## CdZn4Se5 (I-4m2)
HSEsol results
static dielectric constant: 9.1

## TaLi6KO6 (R-3m)
HSE06 results
static dielectric constant: 11.4